Simulation summary

compound  symmetry  functional  formation enthalpy [eV atom⁻¹]
orthorhombic Ti5W  Cmmm, no. 65  PBEsol  0.03